First-principles data

crystal; case; theory; lowest Wiberg bond order from Fe to the ligand's carboxyl O; highest Wiberg bond order from Fe to the ligand's carboxyl O; lowest Wiberg bond order from Fe to the ligand's amine N; highest Wiberg bond order from Fe to the ligand's amine N
water-solvated [Fe(C2H4NO2)3] complex; "distorted octahedral, sextet, ligand bound by 3 amine N and 3 carboxyl O; ligand, in any protonation state: glycinate"; ωB97M-V/SMD//B3LYP-D4 with no outer waters; 0.30; 0.32; 0.24; 0.25